crystal	symmetry	method	result
monoclinic C2H8CoMoN2O4	No. 14	r2SCAN+rVV10	magnetisation 0.21 T
triclinic CuK2O8Se2	No. 2	r2SCAN meta-GGA	magnetisation 0.050 T
Ce5Fe2B6	R-3m	r2SCAN meta-GGA	magnetisation 0.049 T; spin polarisation at Fermi level -3 %
KEu(SO4)2	P-3m1	r2SCAN meta-GGA	magnetisation 0.35 T